Computed values

Compound & Space group & Method & Density of states within about 0.2 eV of the Fermi energy [states/eV per atom] \\
\hline
LaFeSi3 & I4mm, No. 107 & PBEsol & 0.450 \\